Calculated properties

Compound; Symmetry; Case; Theory; Remark; Result; measured
FeNi2Ge; P4/mmm; -2% biaxial strain in the (001) plane; DFT-LDA; not the ground state; "DOS within ~0.2 eV of E_F 0.813 states/eV per atom; mean Fermi speed 1.770 10⁵ m/s; spin polarization near the Fermi level -72.70 %; largest single-site spin moment (m_max) 1.914 μ_B"; -
tetragonal germanium oxide; -; +2.4% biaxial (001) strain at constant perpendicular cell length; MACE-MPA-0 (machine-learned potential); -; "energy difference ΔE with respect to the unstrained lattice 12.80 meV per atom; mean in-plane normal stress in the tension-positive convention 8.053 GPa"; -
Ir6PbGe (iridium lead germanide); P-6m2, hexagonal; -; r²SCAN; doubtful: it includes the strain energy of another functional's geometry; ΔE_f 0.31 eV atom⁻¹; -
zinc-blende aluminium arsenide; -; (110)-plane biaxial strain: -1.5%; GGA-PBEsol; -; "crystal density 3.766 g/cc; avg. NN distance r_NN 2.437 Å; shortest Al–X distance (X in the first shell) 2.437 Å; distance from Al to its farthest first-shell neighbor 2.452 Å; lattice strain perpendicular to the (110) planes 1.022 %"; unstrained AlAs (F-43m): density = 3.73 g/cm³ (300 K)